Calculated properties

CdAt2 (P-3m1), free-standing 2D crystal, 3-layer by DFT (PBEsol) -> conduction band minimum below the vacuum level 4.25 eV
MgHg2S3 (Imm2), (010) surface, 6.1 Å thick film by DFT-LDA -> conduction band minimum below the vacuum level 4.54 eV
TlCdSbBr6 (P312), (11-20) surface, 10.7 Å thick film by DFT (PBEsol) -> conduction band minimum below the vacuum level 4.00 eV
Li2SnF6 (P42/mnm), (001) surface, 9.2 Å film by r2SCAN meta-GGA -> conduction band minimum below the vacuum level 2.85 eV
Ga6Te4SeS (Cm), free-standing 2D crystal, 1-layer by N12 (remark: doubtful) -> conduction band minimum below the vacuum level 3.41 eV
HBiSe2O6 (Cc), free-standing 2D crystal, 2-layer by r²SCAN+D3(BJ) (remark: doubtful) -> conduction band minimum below the vacuum level 2.39 eV
Ag4SiSe4 (Cm), (010) surface, 13.2 Å film by r²SCAN+D3(BJ) -> conduction band minimum below the vacuum level 5.55 eV
In3SeF7, Cl at the F position (site 1 of 3) in a sheet, 1-in-21 replacement by r²SCAN+rVV10 (remark: doubtful) -> conduction band minimum below the vacuum level 4.17 eV